HfO2 [Pca21], Ta on Hf's site next to Y on Hf's site by DFT (r2SCAN) (remark: some electrons of Ta_Hf–Y_Hf(-5) may be the host's own; Ta_Hf–Y_Hf(-5) may not be converged; some electrons of Ta_Hf(-4) may be the host's own) => Eb (Ta(Hf) (q = -4) + Y(Hf) (q = -1) -> (Ta(Hf)-Y(Hf)) (q = -5), isolated defects minus complex) -0.40 eV